Computed values

Formula & System & Method & Remark & Result \\
\hline
low-density a-InGaZnO₄ model with ρ = 5.53 g·cm⁻³ & O atom (bonded to 1 In, 1 Ga and 2 Zn; 3.02 Å from the defect) at interstitial H (charge -1; as H on metal; nearest metals Zn at 1.6 Å, Zn at 1.7 Å, Zn at 2.5 Å, Zn at 2.9 Å and Zn at 3.1 Å) & DFT (r2SCAN) & such values missed their lab check; a learned potential made the glass; usually not the lowest form at this charge; includes a lasting rearrangement of the glass & ¹⁷O quadrupolar coupling constant C_Q 1.74 MHz; EFG tensor asymmetry 0.75 \\
amorphous oxide with a metal composition of In:Ga:Zn = 4:1:1 & O atom (bonded to 2 In and 1 Ga; 2.70 Å from the defect) at interstitial H (charge +1; as a hydroxyl; nearest metals Ga at 2.4 Å, In at 2.7 Å, In at 2.7 Å, Ga at 2.9 Å and Ga at 3.1 Å) & LAK on r2SCAN geometries & such values missed their lab check; a learned potential made the glass & ¹⁷O quadrupolar coupling constant C_Q 4.55 MHz \\
amorphous In-Ga-Zn oxide (In:Ga:Zn = 4:2:3) & O atom (bonded to 1 In, 2 Ga and 1 Zn; 2.95 Å from the defect) at interstitial H (charge -1; as a hydroxyl; nearest metals Ga at 2.4 Å, Zn at 2.6 Å, Zn at 2.8 Å, In at 2.9 Å and Ga at 3.0 Å) & LAK on r2SCAN geometries & such values missed their lab check; a learned potential made the glass; metals trap two of the electrons, and in HSE06 such forms are almost never as stable as charge +1; the sign means little, as η is near 1 & ¹⁷O quadrupolar coupling constant C_Q 2.83 MHz \\